We ran Boltzmann equation in the hybrid HSE06, with Mg's mass set to 112.4 on ordered Mg0.25Zn0.75S in P-43m (temperature: 300, mass of: Mg, mass: 112.4) and found that its ⟨κl⟩ (300 K, BTE, HSE06, one element assigned a different mass) is 21.85 W m⁻¹ K⁻¹, its lattice thermal conductivity along the most conductive direction at 300 K from the Boltzmann transport equation (HSE06, atomic mass of one element changed) is 21.85 W m⁻¹ K⁻¹, its HSE06 Boltzmann-transport lattice thermal conductivity κl along the poorest-conducting direction at 300 K after mass substitution on one element is 21.85 W m⁻¹ K⁻¹, its phonon thermal conductivity anisotropy (highest/lowest direction) at 300 K from the Boltzmann equation in HSE06, with mass substitution on one element is 1.00, its HSE06-BTE mean phonon thermal conductivity κph at 300 K with no isotope disorder and the mass of one element substituted is 24.43 W m⁻¹ K⁻¹ and its HSE06-BTE average phonon linewidth normalized by frequency at 300 K with mass substitution on one element is 1.50 %.

We ran Boltzmann equation in the hybrid HSE06, with La's mass set to 88.9 on BeLa2O4 in Pnma (temperature: 300, grain: 20, mass of: La, mass: 88.9) and found that its ⟨κl⟩ (300 K, BTE, HSE06, one element assigned a different mass) is 4.17 W m⁻¹ K⁻¹, its lattice thermal conductivity along the most conductive direction at 300 K from the Boltzmann transport equation (HSE06, atomic mass of one element changed) is 6.03 W m⁻¹ K⁻¹, its HSE06 Boltzmann-transport lattice thermal conductivity κl along the poorest-conducting direction at 300 K after mass substitution on one element is 3.20 W m⁻¹ K⁻¹, its phonon thermal conductivity anisotropy (highest/lowest direction) at 300 K from the Boltzmann equation in HSE06, with mass substitution on one element is 1.88, its HSE06-BTE mean phonon thermal conductivity κph at 300 K with no isotope disorder and the mass of one element substituted is 4.18 W m⁻¹ K⁻¹ and its HSE06-BTE average phonon linewidth normalized by frequency at 300 K with mass substitution on one element is 2.50 %.

We ran Boltzmann equation in the hybrid HSE06, with S's mass set to 127.6 on BiRhS in P213 (temperature: 300, mass of: S, mass: 127.6) and found that its ⟨κl⟩ (300 K, BTE, HSE06, one element assigned a different mass) is 10.65 W m⁻¹ K⁻¹, its lattice thermal conductivity along the most conductive direction at 300 K from the Boltzmann transport equation (HSE06, atomic mass of one element changed) is 10.65 W m⁻¹ K⁻¹, its HSE06 Boltzmann-transport lattice thermal conductivity κl along the poorest-conducting direction at 300 K after mass substitution on one element is 10.65 W m⁻¹ K⁻¹, its phonon thermal conductivity anisotropy (highest/lowest direction) at 300 K from the Boltzmann equation in HSE06, with mass substitution on one element is 1.00, its HSE06-BTE mean phonon thermal conductivity κph at 300 K with no isotope disorder and the mass of one element substituted is 10.72 W m⁻¹ K⁻¹ and its HSE06-BTE average phonon linewidth normalized by frequency at 300 K with mass substitution on one element is 0.44 %.

When CaO3Sn in R-3 (temperature: 300, mass of: Ca, mass: 87.6) is calculated with Boltzmann equation in the hybrid HSE06, with Ca's mass set to 87.6, the ⟨κl⟩ (300 K, BTE, HSE06, one element assigned a different mass) is 10.72 W m⁻¹ K⁻¹, the lattice thermal conductivity along the most conductive direction at 300 K from the Boltzmann transport equation (HSE06, atomic mass of one element changed) is 11.63 W m⁻¹ K⁻¹, the HSE06 Boltzmann-transport lattice thermal conductivity κl along the poorest-conducting direction at 300 K after mass substitution on one element is 8.92 W m⁻¹ K⁻¹, the phonon thermal conductivity anisotropy (highest/lowest direction) at 300 K from the Boltzmann equation in HSE06, with mass substitution on one element is 1.30, the HSE06-BTE mean phonon thermal conductivity κph at 300 K with no isotope disorder and the mass of one element substituted is 10.90 W m⁻¹ K⁻¹ and the HSE06-BTE average phonon linewidth normalized by frequency at 300 K with mass substitution on one element is 1.53 %.

When MgMn3NiO8 in R-3m (temperature: 300, mass of: Ni, mass: 200.0) is calculated with Boltzmann equation in the hybrid HSE06, with Ni's mass set to 200 (remark: without scattering by spins), the ⟨κl⟩ (300 K, BTE, HSE06, one element assigned a different mass) is 13.72 W m⁻¹ K⁻¹, the lattice thermal conductivity along the most conductive direction at 300 K from the Boltzmann transport equation (HSE06, atomic mass of one element changed) is 16.29 W m⁻¹ K⁻¹, the HSE06 Boltzmann-transport lattice thermal conductivity κl along the poorest-conducting direction at 300 K after mass substitution on one element is 8.58 W m⁻¹ K⁻¹, the phonon thermal conductivity anisotropy (highest/lowest direction) at 300 K from the Boltzmann equation in HSE06, with mass substitution on one element is 1.90, the HSE06-BTE mean phonon thermal conductivity κph at 300 K with no isotope disorder and the mass of one element substituted is 14.09 W m⁻¹ K⁻¹ and the a-axis lattice thermal conductivity at 300 K (BTE, HSE06, atomic mass of one element modified) is 16.29 W m⁻¹ K⁻¹.

When ordered AlSb0.5P0.5 in I-42d (temperature: 300, mass of: P, mass: 121.8) is calculated with Boltzmann equation in the hybrid HSE06, with P's mass set to 121.8, the ⟨κl⟩ (300 K, BTE, HSE06, one element assigned a different mass) is 59.93 W m⁻¹ K⁻¹, the lattice thermal conductivity along the most conductive direction at 300 K from the Boltzmann transport equation (HSE06, atomic mass of one element changed) is 62.36 W m⁻¹ K⁻¹, the HSE06 Boltzmann-transport lattice thermal conductivity κl along the poorest-conducting direction at 300 K after mass substitution on one element is 55.07 W m⁻¹ K⁻¹, the phonon thermal conductivity anisotropy (highest/lowest direction) at 300 K from the Boltzmann equation in HSE06, with mass substitution on one element is 1.13, the HSE06-BTE mean phonon thermal conductivity κph at 300 K with no isotope disorder and the mass of one element substituted is 62.02 W m⁻¹ K⁻¹ and the HSE06-BTE average phonon linewidth normalized by frequency at 300 K with mass substitution on one element is 0.19 %.

We ran Boltzmann equation in the hybrid HSE06, with S's mass set to 12 on zincblende CdS (temperature: 300, mass of: S, mass: 12.0) and found that its ⟨κl⟩ (300 K, BTE, HSE06, one element assigned a different mass) is 19.35 W m⁻¹ K⁻¹, its lattice thermal conductivity along the most conductive direction at 300 K from the Boltzmann transport equation (HSE06, atomic mass of one element changed) is 19.35 W m⁻¹ K⁻¹, its HSE06 Boltzmann-transport lattice thermal conductivity κl along the poorest-conducting direction at 300 K after mass substitution on one element is 19.35 W m⁻¹ K⁻¹, its phonon thermal conductivity anisotropy (highest/lowest direction) at 300 K from the Boltzmann equation in HSE06, with mass substitution on one element is 1.00, its HSE06-BTE mean phonon thermal conductivity κph at 300 K with no isotope disorder and the mass of one element substituted is 20.51 W m⁻¹ K⁻¹ and its HSE06-BTE average phonon linewidth normalized by frequency at 300 K with mass substitution on one element is 1.20 %.

When Ag2O3 in Fdd2 (temperature: 300, mass of: O, mass: 108.0) is calculated with Boltzmann equation in the hybrid HSE06, with O's mass set to 108, the ⟨κl⟩ (300 K, BTE, HSE06, one element assigned a different mass) is 9.74 W m⁻¹ K⁻¹, the lattice thermal conductivity along the most conductive direction at 300 K from the Boltzmann transport equation (HSE06, atomic mass of one element changed) is 11.82 W m⁻¹ K⁻¹, the HSE06 Boltzmann-transport lattice thermal conductivity κl along the poorest-conducting direction at 300 K after mass substitution on one element is 6.14 W m⁻¹ K⁻¹, the phonon thermal conductivity anisotropy (highest/lowest direction) at 300 K from the Boltzmann equation in HSE06, with mass substitution on one element is 1.92, the HSE06-BTE mean phonon thermal conductivity κph at 300 K with no isotope disorder and the mass of one element substituted is 9.77 W m⁻¹ K⁻¹ and the HSE06-BTE average phonon linewidth normalized by frequency at 300 K with mass substitution on one element is 0.64 %.

We ran Boltzmann equation in the hybrid HSE06, with Sb's mass set to 74.9 on InMg2N4Sb in Pmn21 (temperature: 300, mass of: Sb, mass: 74.9) and found that its ⟨κl⟩ (300 K, BTE, HSE06, one element assigned a different mass) is 44.60 W m⁻¹ K⁻¹, its lattice thermal conductivity along the most conductive direction at 300 K from the Boltzmann transport equation (HSE06, atomic mass of one element changed) is 50.65 W m⁻¹ K⁻¹, its HSE06 Boltzmann-transport lattice thermal conductivity κl along the poorest-conducting direction at 300 K after mass substitution on one element is 37.09 W m⁻¹ K⁻¹, its phonon thermal conductivity anisotropy (highest/lowest direction) at 300 K from the Boltzmann equation in HSE06, with mass substitution on one element is 1.37, its HSE06-BTE mean phonon thermal conductivity κph at 300 K with no isotope disorder and the mass of one element substituted is 45.58 W m⁻¹ K⁻¹ and its HSE06-BTE average phonon linewidth normalized by frequency at 300 K with mass substitution on one element is 0.44 %.

When OTeTh in P4/nmm (temperature: 300, grain: 20, mass of: Te, mass: 32.0) is calculated with Boltzmann equation in the hybrid HSE06+D3, with Te's mass set to 32 (remark: relaxed again to a c axis 17% shorter than its try's), the ⟨κl⟩ (300 K, BTE, HSE06, one element assigned a different mass) is 8.60 W m⁻¹ K⁻¹, the lattice thermal conductivity along the most conductive direction at 300 K from the Boltzmann transport equation (HSE06, atomic mass of one element changed) is 10.49 W m⁻¹ K⁻¹, the HSE06 Boltzmann-transport lattice thermal conductivity κl along the poorest-conducting direction at 300 K after mass substitution on one element is 4.81 W m⁻¹ K⁻¹, the phonon thermal conductivity anisotropy (highest/lowest direction) at 300 K from the Boltzmann equation in HSE06, with mass substitution on one element is 2.18, the HSE06-BTE mean phonon thermal conductivity κph at 300 K with no isotope disorder and the mass of one element substituted is 8.66 W m⁻¹ K⁻¹ and the HSE06-BTE average phonon linewidth normalized by frequency at 300 K with mass substitution on one element is 1.26 %.

We ran Boltzmann equation in the hybrid HSE06, with Y's mass set to 169 on pyrochlore Y2Ge2O7 in Fd-3m (temperature: 300, mass of: Y, mass: 169.0) and found that its ⟨κl⟩ (300 K, BTE, HSE06, one element assigned a different mass) is 5.91 W m⁻¹ K⁻¹, its lattice thermal conductivity along the most conductive direction at 300 K from the Boltzmann transport equation (HSE06, atomic mass of one element changed) is 5.91 W m⁻¹ K⁻¹, its HSE06 Boltzmann-transport lattice thermal conductivity κl along the poorest-conducting direction at 300 K after mass substitution on one element is 5.91 W m⁻¹ K⁻¹, its phonon thermal conductivity anisotropy (highest/lowest direction) at 300 K from the Boltzmann equation in HSE06, with mass substitution on one element is 1.00, its HSE06-BTE mean phonon thermal conductivity κph at 300 K with no isotope disorder and the mass of one element substituted is 5.93 W m⁻¹ K⁻¹ and its HSE06-BTE average phonon linewidth normalized by frequency at 300 K with mass substitution on one element is 2.25 %.

We ran Boltzmann equation in the hybrid HSE06, with S's mass set to 79 on defect chalcopyrite Ga2MnS4 (temperature: 300, mass of: S, mass: 79.0) (remark: without scattering by spins) and found that its ⟨κl⟩ (300 K, BTE, HSE06, one element assigned a different mass) is 8.17 W m⁻¹ K⁻¹, its lattice thermal conductivity along the most conductive direction at 300 K from the Boltzmann transport equation (HSE06, atomic mass of one element changed) is 10.13 W m⁻¹ K⁻¹, its HSE06 Boltzmann-transport lattice thermal conductivity κl along the poorest-conducting direction at 300 K after mass substitution on one element is 7.19 W m⁻¹ K⁻¹, its phonon thermal conductivity anisotropy (highest/lowest direction) at 300 K from the Boltzmann equation in HSE06, with mass substitution on one element is 1.41, its HSE06-BTE mean phonon thermal conductivity κph at 300 K with no isotope disorder and the mass of one element substituted is 8.25 W m⁻¹ K⁻¹ and its a-axis lattice thermal conductivity at 300 K (BTE, HSE06, atomic mass of one element modified) is 7.19 W m⁻¹ K⁻¹.

When Y2AuTe in Cmcm (temperature: 300, mass of: Au, mass: 89.0) is calculated with Boltzmann equation in the hybrid HSE06, with Au's mass set to 89 (remark: without scattering by electrons; metallic, and in good metals electrons carry most of the heat; the lattice part leaves out scattering by electrons, so may be too high), the ⟨κl⟩ (300 K, BTE, HSE06, one element assigned a different mass) is 5.06 W m⁻¹ K⁻¹, the lattice thermal conductivity along the most conductive direction at 300 K from the Boltzmann transport equation (HSE06, atomic mass of one element changed) is 7.21 W m⁻¹ K⁻¹, the HSE06 Boltzmann-transport lattice thermal conductivity κl along the poorest-conducting direction at 300 K after mass substitution on one element is 2.39 W m⁻¹ K⁻¹, the phonon thermal conductivity anisotropy (highest/lowest direction) at 300 K from the Boltzmann equation in HSE06, with mass substitution on one element is 3.01, the HSE06-BTE mean phonon thermal conductivity κph at 300 K with no isotope disorder and the mass of one element substituted is 5.11 W m⁻¹ K⁻¹ and the a-axis lattice thermal conductivity at 300 K (BTE, HSE06, atomic mass of one element modified) is 5.57 W m⁻¹ K⁻¹.

When GeO6Sn2 in P42/mnm (temperature: 300, mass of: Ge, mass: 47.9) is calculated with Boltzmann equation in the hybrid HSE06, with Ge's mass set to 47.9, the ⟨κl⟩ (300 K, BTE, HSE06, one element assigned a different mass) is 28.60 W m⁻¹ K⁻¹, the lattice thermal conductivity along the most conductive direction at 300 K from the Boltzmann transport equation (HSE06, atomic mass of one element changed) is 31.74 W m⁻¹ K⁻¹, the HSE06 Boltzmann-transport lattice thermal conductivity κl along the poorest-conducting direction at 300 K after mass substitution on one element is 27.03 W m⁻¹ K⁻¹, the phonon thermal conductivity anisotropy (highest/lowest direction) at 300 K from the Boltzmann equation in HSE06, with mass substitution on one element is 1.17, the HSE06-BTE mean phonon thermal conductivity κph at 300 K with no isotope disorder and the mass of one element substituted is 29.83 W m⁻¹ K⁻¹ and the HSE06-BTE average phonon linewidth normalized by frequency at 300 K with mass substitution on one element is 0.84 %.

We ran Boltzmann equation in the hybrid HSE06, with Hg's mass set to 112.4 on ordered HgSe0.25S0.75 in R3m (temperature: 300, mass of: Hg, mass: 112.4) (remark: without scattering by electrons; metallic, and in good metals electrons carry most of the heat; the lattice part leaves out scattering by electrons, so may be too high) and found that its ⟨κl⟩ (300 K, BTE, HSE06, one element assigned a different mass) is 1.54 W m⁻¹ K⁻¹, its lattice thermal conductivity along the most conductive direction at 300 K from the Boltzmann transport equation (HSE06, atomic mass of one element changed) is 1.66 W m⁻¹ K⁻¹, its HSE06 Boltzmann-transport lattice thermal conductivity κl along the poorest-conducting direction at 300 K after mass substitution on one element is 1.49 W m⁻¹ K⁻¹, its phonon thermal conductivity anisotropy (highest/lowest direction) at 300 K from the Boltzmann equation in HSE06, with mass substitution on one element is 1.11, its HSE06-BTE mean phonon thermal conductivity κph at 300 K with no isotope disorder and the mass of one element substituted is 1.55 W m⁻¹ K⁻¹ and its a-axis lattice thermal conductivity at 300 K (BTE, HSE06, atomic mass of one element modified) is 1.49 W m⁻¹ K⁻¹.

When Tm3Au3Sb4 in I-43d (temperature: 300, mass of: Sb, mass: 209.0) is calculated with Boltzmann equation in the hybrid HSE06, with Sb's mass set to 209, the ⟨κl⟩ (300 K, BTE, HSE06, one element assigned a different mass) is 1.33 W m⁻¹ K⁻¹, the lattice thermal conductivity along the most conductive direction at 300 K from the Boltzmann transport equation (HSE06, atomic mass of one element changed) is 1.33 W m⁻¹ K⁻¹, the HSE06 Boltzmann-transport lattice thermal conductivity κl along the poorest-conducting direction at 300 K after mass substitution on one element is 1.33 W m⁻¹ K⁻¹, the phonon thermal conductivity anisotropy (highest/lowest direction) at 300 K from the Boltzmann equation in HSE06, with mass substitution on one element is 1.00, the HSE06-BTE mean phonon thermal conductivity κph at 300 K with no isotope disorder and the mass of one element substituted is 1.34 W m⁻¹ K⁻¹ and the HSE06-BTE average phonon linewidth normalized by frequency at 300 K with mass substitution on one element is 1.42 %.

We ran Boltzmann equation in the hybrid HSE06, with Ga's mass set to 27 on Al4Ga2O9 in C2/m (temperature: 300, mass of: Ga, mass: 27.0) and found that its ⟨κl⟩ (300 K, BTE, HSE06, one element assigned a different mass) is 25.69 W m⁻¹ K⁻¹, its lattice thermal conductivity along the most conductive direction at 300 K from the Boltzmann transport equation (HSE06, atomic mass of one element changed) is 30.39 W m⁻¹ K⁻¹, its HSE06 Boltzmann-transport lattice thermal conductivity κl along the poorest-conducting direction at 300 K after mass substitution on one element is 21.26 W m⁻¹ K⁻¹, its phonon thermal conductivity anisotropy (highest/lowest direction) at 300 K from the Boltzmann equation in HSE06, with mass substitution on one element is 1.43, its HSE06-BTE mean phonon thermal conductivity κph at 300 K with no isotope disorder and the mass of one element substituted is 25.77 W m⁻¹ K⁻¹ and its HSE06-BTE average phonon linewidth normalized by frequency at 300 K with mass substitution on one element is 0.84 %.

When wurtzite-derived Mg2N3Sb in Cmc21 (temperature: 300, grain: 50, mass of: Sb, mass: 24.3) is calculated with Boltzmann equation in the hybrid HSE06, with Sb's mass set to 24.3, the ⟨κl⟩ (300 K, BTE, HSE06, one element assigned a different mass) is 61.78 W m⁻¹ K⁻¹, the lattice thermal conductivity along the most conductive direction at 300 K from the Boltzmann transport equation (HSE06, atomic mass of one element changed) is 69.61 W m⁻¹ K⁻¹, the HSE06 Boltzmann-transport lattice thermal conductivity κl along the poorest-conducting direction at 300 K after mass substitution on one element is 54.51 W m⁻¹ K⁻¹, the phonon thermal conductivity anisotropy (highest/lowest direction) at 300 K from the Boltzmann equation in HSE06, with mass substitution on one element is 1.28, the HSE06-BTE mean phonon thermal conductivity κph at 300 K with no isotope disorder and the mass of one element substituted is 65.78 W m⁻¹ K⁻¹ and the HSE06-BTE average phonon linewidth normalized by frequency at 300 K with mass substitution on one element is 0.44 %.

When wurtsalt N2ZnZr (temperature: 300, mass of: N, mass: 1.0) is calculated with Boltzmann equation in the hybrid HSE06, with N's mass set to 1, the ⟨κl⟩ (300 K, BTE, HSE06, one element assigned a different mass) is 12.43 W m⁻¹ K⁻¹, the lattice thermal conductivity along the most conductive direction at 300 K from the Boltzmann transport equation (HSE06, atomic mass of one element changed) is 12.99 W m⁻¹ K⁻¹, the HSE06 Boltzmann-transport lattice thermal conductivity κl along the poorest-conducting direction at 300 K after mass substitution on one element is 11.30 W m⁻¹ K⁻¹, the phonon thermal conductivity anisotropy (highest/lowest direction) at 300 K from the Boltzmann equation in HSE06, with mass substitution on one element is 1.15, the HSE06-BTE mean phonon thermal conductivity κph at 300 K with no isotope disorder and the mass of one element substituted is 13.11 W m⁻¹ K⁻¹ and the HSE06-BTE average phonon linewidth normalized by frequency at 300 K with mass substitution on one element is 1.23 %.

We ran Boltzmann equation in the hybrid HSE06, with Mo's mass set to 24.3 on Mg3MoN4 in Pmn21 (temperature: 300, grain: 20, mass of: Mo, mass: 24.3) and found that its ⟨κl⟩ (300 K, BTE, HSE06, one element assigned a different mass) is 39.23 W m⁻¹ K⁻¹, its lattice thermal conductivity along the most conductive direction at 300 K from the Boltzmann transport equation (HSE06, atomic mass of one element changed) is 41.65 W m⁻¹ K⁻¹, its HSE06 Boltzmann-transport lattice thermal conductivity κl along the poorest-conducting direction at 300 K after mass substitution on one element is 35.97 W m⁻¹ K⁻¹, its phonon thermal conductivity anisotropy (highest/lowest direction) at 300 K from the Boltzmann equation in HSE06, with mass substitution on one element is 1.16, its HSE06-BTE mean phonon thermal conductivity κph at 300 K with no isotope disorder and the mass of one element substituted is 41.39 W m⁻¹ K⁻¹ and its HSE06-BTE average phonon linewidth normalized by frequency at 300 K with mass substitution on one element is 0.66 %.

When CsNiFeF6 in Imma (temperature: 300, mass of: Cs, mass: 12.0) is calculated with Boltzmann equation in the hybrid HSE06, with Cs's mass set to 12 (remark: without scattering by spins), the ⟨κl⟩ (300 K, BTE, HSE06, one element assigned a different mass) is 1.97 W m⁻¹ K⁻¹, the lattice thermal conductivity along the most conductive direction at 300 K from the Boltzmann transport equation (HSE06, atomic mass of one element changed) is 2.09 W m⁻¹ K⁻¹, the HSE06 Boltzmann-transport lattice thermal conductivity κl along the poorest-conducting direction at 300 K after mass substitution on one element is 1.90 W m⁻¹ K⁻¹, the phonon thermal conductivity anisotropy (highest/lowest direction) at 300 K from the Boltzmann equation in HSE06, with mass substitution on one element is 1.10, the HSE06-BTE mean phonon thermal conductivity κph at 300 K with no isotope disorder and the mass of one element substituted is 1.97 W m⁻¹ K⁻¹ and the a-axis lattice thermal conductivity at 300 K (BTE, HSE06, atomic mass of one element modified) is 1.91 W m⁻¹ K⁻¹.

When AsCaHMgO5 in P212121 (temperature: 300, mass of: Mg, mass: 65.4) is calculated with Boltzmann equation in the hybrid HSE06, with Mg's mass set to 65.4, the ⟨κl⟩ (300 K, BTE, HSE06, one element assigned a different mass) is 2.43 W m⁻¹ K⁻¹, the lattice thermal conductivity along the most conductive direction at 300 K from the Boltzmann transport equation (HSE06, atomic mass of one element changed) is 2.72 W m⁻¹ K⁻¹, the HSE06 Boltzmann-transport lattice thermal conductivity κl along the poorest-conducting direction at 300 K after mass substitution on one element is 2.14 W m⁻¹ K⁻¹, the phonon thermal conductivity anisotropy (highest/lowest direction) at 300 K from the Boltzmann equation in HSE06, with mass substitution on one element is 1.27, the HSE06-BTE mean phonon thermal conductivity κph at 300 K with no isotope disorder and the mass of one element substituted is 2.45 W m⁻¹ K⁻¹ and the HSE06-BTE average phonon linewidth normalized by frequency at 300 K with mass substitution on one element is 2.90 %.

We ran Boltzmann equation in the hybrid HSE06, with C's mass set to 32 on Al2CS in I-42d (temperature: 300, mass of: C, mass: 32.0) and found that its ⟨κl⟩ (300 K, BTE, HSE06, one element assigned a different mass) is 56.28 W m⁻¹ K⁻¹, its lattice thermal conductivity along the most conductive direction at 300 K from the Boltzmann transport equation (HSE06, atomic mass of one element changed) is 61.90 W m⁻¹ K⁻¹, its HSE06 Boltzmann-transport lattice thermal conductivity κl along the poorest-conducting direction at 300 K after mass substitution on one element is 53.46 W m⁻¹ K⁻¹, its phonon thermal conductivity anisotropy (highest/lowest direction) at 300 K from the Boltzmann equation in HSE06, with mass substitution on one element is 1.16, its HSE06-BTE mean phonon thermal conductivity κph at 300 K with no isotope disorder and the mass of one element substituted is 57.13 W m⁻¹ K⁻¹ and its HSE06-BTE average phonon linewidth normalized by frequency at 300 K with mass substitution on one element is 0.28 %.

When weberite O7Sb2Sr2 (temperature: 300, mass of: Sr, mass: 40.1) is calculated with Boltzmann equation in the hybrid HSE06, with Sr's mass set to 40.1, the ⟨κl⟩ (300 K, BTE, HSE06, one element assigned a different mass) is 5.29 W m⁻¹ K⁻¹, the lattice thermal conductivity along the most conductive direction at 300 K from the Boltzmann transport equation (HSE06, atomic mass of one element changed) is 5.95 W m⁻¹ K⁻¹, the HSE06 Boltzmann-transport lattice thermal conductivity κl along the poorest-conducting direction at 300 K after mass substitution on one element is 4.55 W m⁻¹ K⁻¹, the phonon thermal conductivity anisotropy (highest/lowest direction) at 300 K from the Boltzmann equation in HSE06, with mass substitution on one element is 1.31, the HSE06-BTE mean phonon thermal conductivity κph at 300 K with no isotope disorder and the mass of one element substituted is 5.30 W m⁻¹ K⁻¹ and the HSE06-BTE average phonon linewidth normalized by frequency at 300 K with mass substitution on one element is 2.19 %.